Simulation summary

With r2SCAN meta-GGA, we obtain for the (311) face of IrSn2 in Fm-3m (film 3.8 angstroms in thickness) a density of states within about 0.2 eV of the Fermi level of 0.585 states/eV per atom.
With optB88-vdW, we obtain for the (311) face of L12 AgPt3 in Pm-3m (film 4.8 angstroms in thickness) a density of states within about 0.2 eV of the Fermi level of 1.025 states/eV per atom.
Calculations on the (110) face of OSc4 in Cmce (film 8.4 angstroms in thickness) with DFT (PBEsol) yield a density of states within about 0.2 eV of the Fermi level of 1.622 states/eV per atom.
With DFT-LDA, we obtain for the (0001) face of As2In2Mg in P63/mmc (film 8.6 angstroms in thickness) a density of states within about 0.2 eV of the Fermi level of 0.711 states/eV per atom.
Calculations on Ca3AgIn2 in P4/mmm with rev-vdW-DF2 (remark: doubtful) yield a density of states within about 0.2 eV of the Fermi level of 0.511 states/eV per atom.
Calculations on the (10-10) surface of HfOsAs in P-62m (22.5 Å film) with DFT (PBEsol) (remark: doubtful: the cells may differ in a second way, such as a distortion that only some of them made, so their differences needn't come from the stated change) yield a density of states within about 0.2 eV of the Fermi level of 0.544 states/eV per atom.
Calculations on the (10-10) face of MoTa2 in P-3m1 (film 11.9 angstroms in thickness) with DFT (PBEsol) yield a density of states within about 0.2 eV of the Fermi level of 0.922 states/eV per atom.
With HSE06 hybrid DFT, we obtain for a (100) film of YFe4Ge2 (about 7 Å thick, with Sn for the outermost Ge) a density of states within about 0.2 eV of the Fermi level of 0.443 states/eV per atom, a spin polarisation near the Fermi level of -2.66 % and a largest spin moment on one atom of 3.018 μB.
Calculations on the (001) face of C2HfTa in P4/nmm (film 9.0 angstroms in thickness) with DFT (PBEsol) yield a density of states within about 0.2 eV of the Fermi level of 0.277 states/eV per atom.
Calculations on the (010) face of Ge3HfPd3Sc2 in Amm2 (film 5.8 angstroms in thickness) with rev-vdW-DF2 yield a density of states within about 0.2 eV of the Fermi level of 0.665 states/eV per atom.
Calculations on the (100) surface of Au8Al in C2/m (4.4 Å film) with HSE06 hybrid DFT (remark: doubtful) yield a density of states within about 0.2 eV of the Fermi level of 0.270 states/eV per atom.
Calculations on Al6Cu2Ru in P-3m1 with HSE06 hybrid DFT (remark: doubtful) yield a density of states within about 0.2 eV of the Fermi level of 0.319 states/eV per atom.
With r2SCAN meta-GGA, we obtain for the (10-10) face of Au3V in P63/mmc (film 9.9 angstroms in thickness) (remark: not the ground state) a density of states within about 0.2 eV of the Fermi level of 0.906 states/eV per atom, a spin polarisation near the Fermi level of 58.24 % and a largest spin moment on one atom of 2.512 μB.
Calculations on the (001) face of Sb2Ti8Zn in C2/m (film 12.7 angstroms in thickness) with r2SCAN meta-GGA yield a density of states within about 0.2 eV of the Fermi level of 1.220 states/eV per atom.
With HSE12s, we obtain for Au2Ag7 in P-62m a density of states within about 0.2 eV of the Fermi level of 0.239 states/eV per atom.
Calculations on the (100) face of SbSiV in P4/nmm (film 8.8 angstroms in thickness) with DFT (PBEsol) yield a density of states within about 0.2 eV of the Fermi level of 0.655 states/eV per atom, a spin polarisation near the Fermi level of -10.17 % and a largest spin moment on one atom of 0.968 μB.